First-principles data

With GGA-PBE, we obtain for monoclinic ordered Ge0.3Si0.7 (space group Cm, no. 8) (-2.4% uniaxial strain along [010]) a maximum first-shell Ge–neighbour separation r_max of 2.441 Å and a mean transverse normal strain of 0.470 %.
Calculations on tetragonal Ge2Zn2SeTe3 (space group P4/mmm, no. 123) (on the lattice of Ge2Sn2SeTe3) with DFT-LDA (remark: doubtful) yield a N(E) within ~0.2 eV of EF of 0.297 states/eV per atom.
Calculations on orthorhombic NiTaO4 (space group Cmmm, no. 65) with MACE-MPA-0 (machine-learned potential) (remark: without LO-TO splitting) yield a top zone-centre optical mode of 697 cm⁻¹.
Calculations on tetragonal HgInGaTe4 (space group I-4, no. 82) (+2.25% biaxial strain in the (001) plane) with GGA-PBEsol yield a directional harmonic mean hole mass ⟨1/mh*⟩⁻¹ of 0.153 m0.